Simulation summary

1. tetragonal ordered Mg0.25Zn0.75S (I-42m), Zn on the Mg site, in the growth regime where the defect forms most readily: r2SCAN with HSE06 band edges formation energy with Fermi level at valence band top (charge +2) 0.35 eV, formation energy with Fermi level at valence band top (charge 0) -0.07 eV
2. SrCuInS3 (P21/m), F on S's site, site 2e at 0.56 0.25 0.84, in the growth that favours it most: r2SCAN with HSE06 band edges formation energy with Fermi level at valence band top (charge +1) 0.42 eV, formation energy with Fermi level at valence band top (charge -1) 3.20 eV, formation energy with Fermi level at valence band top (charge -2) 4.88 eV, formation energy with Fermi level at valence band top (charge -3) 6.51 eV